Calculated properties

| Formula | Symmetry | Method | Result |
|---|---|---|---|
| C2 Hf1 Mo3 N4 Zr2 | Amm2 | HSE06 | DOS within ~0.4 eV of EF 0.352 states/eV per atom |
| Rh1 Ta1 | P4/mmm | r²SCAN | DOS within ~0.4 eV of EF 0.743 states/eV per atom; highest Γ-point phonon frequency of the simulation cell 223.9 cm⁻¹ |